Computed values

| compound | symmetry | theory | bulk modulus [GPa] |
|---|---|---|---|
| Mo2NiAl3 | R-3m | PET-OMat-S (machine-learned potential) | 158 |